Calculated properties

When Hf2ZrSe6 (space group P-3m1) (-1% biaxial strain in the (0001) plane) is calculated with PBE+D3(BJ), the lattice constant a is 3.687 Å, the c is 18.25 Å, the density is 7.125 g/cm³, the mean NN distance is 2.667 Å, the d_min(Se–first shell) is 2.663 Å and the distance from selenium to the furthest atom in its first coordination sphere is 2.673 Å. When LiAgClBr (space group P4/mmm, #123) is calculated with MACE-MPA-0 (machine-learned potential), the compression modulus is 32 GPa.